Calculated properties

Q: What does DFT-r2SCAN give for tetragonal Mg2GeSiN4 (I-42m, tetragonal)?
A: The highest principal lattice thermal conductivity (LTC) at room temperature from an r2SCAN phonon BTE calculation is 85.01 W/m-K.

Q: What does DFT-r2SCAN give for cubic SrSnO3 (Pm-3m, cubic)?
A: The calculated density is 6.31 g cm⁻³, the energy relative to competing phases is 35 meV/atom and the cohesive energy of the solid is 5.16 eV atom⁻¹.
Measurements on SrSnO3 (perovskite, Pnma) find a density of 6.434 g/cm³ (from unit-cell volume).

Task: estimate the r2SCAN's bands fitted to HSE06's (with spin-orbit coupling) result for rhombohedral PbSb2Te4 (R-3m, rhombohedral).
Answer: SOC-included HSE06 gap of the input bands 0.06 eV

Task: estimate the Boltzmann equation in r2SCAN+D4 result for Bi10Te3 (R-3m).
Answer: off-diagonal share of the lattice thermal conductivity at room temperature from r2SCAN Boltzmann transport 8.01 % and r2SCAN+vdW average phonon linewidth-to-frequency ratio at room temperature 1.4 %

Task: estimate the r2SCANh result for defect chalcopyrite CdGa2Te4 (I-4, tetragonal).
Answer: total magnetic moment per atom 0.00 μB/atom

Q: What does r2SCAN+rVV10 give for orthorhombic Sr2CaSb2 (Ibam, orthorhombic)?
A: The total magnetic moment per atom is 0.00 μB/atom.

Q: What does Meep, on r2SCAN give for tetragonal MnAl2Si (P4_2/mnm, tetragonal) (gap: own, wavelength: 365, period: 100, width: 30, height: 150)?
A: The extinction ratio of the wire-grid polariser at a wavelength of 365 nm is 51.8 dB and the 365 nm transmittance as a wire-grid polarizer is 59 %.

Task: estimate the DFT-r2SCAN result for the (0 1 0) facet of orthorhombic Ba2Ge3 (Cmcm, orthorhombic).
Answer: surface energy γ 0.29 J/m²

Q: What does DFT-r2SCAN give for orthorhombic Mg2CdIn5 (Pbam, orthorhombic)?
A: The spread of the SC gap Δ(k) over the FS (r2SCAN, incl. any SOC correction) is 37 %, the defect-free London length λL calculated with r2SCAN, including the spin-orbit correction if any is 32 nm, the ξ0 (clean limit, r2SCAN + any SOC correction) is 534 nm, the λ × mean-squared phonon energy from r2SCAN (SOC correction included, if any) is 74 meV² and the electron-phonon-coupling-weighted log-average phonon energy is 7.6 meV.

Q: What does r2SCAN+U give for rhombohedral ZnTiV(PO4)3 (R3c, rhombohedral)?
A: The average volume per atom is 12.1 Å3/atom.

Task: estimate the DFT-r2SCAN result for tetragonal Sr2IrZnGe6 (P4mm, tetragonal).
Answer: modulus of rigidity 32 GPa and elastic modulus (E) 83 GPa

Q: What does DFT-r2SCAN give for PdO2 (P42/mnm)?
A: The maximum magnetic moment on an individual atom is 0.07 Bohr magnetons, the μ0M is 0.06 T and the magnitude of the spin polarisation of the Fermi-level density of states is 35 %.

Q: What does r2SCAN+rVV10 give for rhombohedral ZnAl4As4Se (R3m, rhombohedral)?
A: The BTE-calculated LTC along the a axis at room temperature using r2SCAN is 29.07 W/m-K, the phonon thermal conductivity along b at room temperature from r²SCAN Boltzmann transport calculations is 29.07 W/m-K, the κL along c at room temperature (r2SCAN-BTE) is 14.81 W/m-K, the phonon mean-free-path at a normalised accumulated thermal conductivity of 0.5 at room temperature (Peierls–Boltzmann equation, r²SCAN) is 114.7 nm, the directionally averaged lattice thermal conductivity κl at room temperature for a monoisotopic composition (Peierls–Boltzmann equation, r2SCAN) is 24.78 W/m-K and the proportion of heat-carrying phonon scattering due to four-phonon interactions in an r2SCAN BTE calculation at room temperature is 13.5 %.

Q: What does DFT-r2SCAN give for tetragonal AgBe2GaSe4 (I-42m, tetragonal)?
A: The total magnetic moment per atom is 0.00 μB/atom.

Q: What does r2SCAN+rVV10 give for the (3 3 1) facet of antifluorite Rb2O (Fm-3m, cubic)?
A: The surface energy γ is 0.34 J/m².

Task: estimate the r2SCAN+rVV10 result for CdMnAl4S8 (P-4).
Answer: phonon mean-free-path at a normalised accumulated thermal conductivity of 0.5 at room temperature (Peierls–Boltzmann equation, r²SCAN) 131.2 nm and proportion of heat-carrying phonon scattering due to four-phonon interactions in an r2SCAN BTE calculation at room temperature 9.0 %

Task: estimate the DFT-r2SCAN result for hexagonal SrZnOS (P6_3mc, hexagonal).
Answer: bulk modulus B 70 GPa

Task: estimate the DFT-r2SCAN result for the (0 1 1) facet of orthorhombic Ag5Al3 (Amm2, orthorhombic).
Answer: surface energy γ 0.89 J/m²

Q: What does Boltzmann equation in r2SCAN, with Hg's mass set to 65.4 give for tetragonal ordered Mg0.5Hg0.5S (P-4m2, tetragonal) (temperature: 300, mass of: Hg, mass: 65.4)?
A: The directionally averaged κL at room temperature from the r2SCAN phonon BTE with one element's mass altered is 3.19 W/m-K, the lattice thermal conductivity along the most conductive direction at room temperature (BTE, r2SCAN, atomic mass of one element changed) is 3.63 W/m-K, the smallest principal component of the lattice thermal conductivity tensor at room temperature from the Boltzmann transport equation with r²SCAN and a modified mass for one element is 2.31 W/m-K, the κ_lat anisotropy ratio (max/min) at room temperature from the r2SCAN phonon BTE with mass substitution on a single element is 1.57, the r2SCAN BTE isotope-pure κph at room temperature, averaged over directions, with one element assigned a different mass is 3.23 W/m-K and the average phonon linewidth-to-frequency ratio at room temperature from the r2SCAN Boltzmann transport equation with the mass of one element modified is 5.30 %.

Task: estimate the r2SCAN+U result for BaW2O6 (C2/m).
Answer: mean free path at which the normalized cumulative κph reaches 0.5 at room temperature in r²SCAN+U BTE calculations 12.7 nm and four-phonon scattering fraction for heat-carrying modes at room temperature from the Boltzmann transport equation with r2SCAN+U 7.7 %

Task: estimate the Meep, on r2SCAN result for cubic Sc3Zn3N (Fd-3m, cubic).
Answer: extinction ratio of the wire-grid polariser at a wavelength of 365 nm 25.6 dB and 365 nm transmittance as a wire-grid polarizer 65 %

Task: estimate the r2SCAN with the coupling to phonons result for monoclinic Pd5B2 (C2/c, monoclinic).
Answer: Sommerfeld constant γ from r2SCAN 6.43 mJ/(mol K²)

Q: What does r2SCAN+rVV10 give for tetragonal In4As3S (I-42m, tetragonal)?
A: The modulus of rigidity is 12 GPa and the elastic modulus (E) is 34 GPa.

Q: What does DFT-r2SCAN give for rhombohedral Sc3Ni8Au (R3m, rhombohedral)?
A: The ΔHf is -0.46 eV atom⁻¹.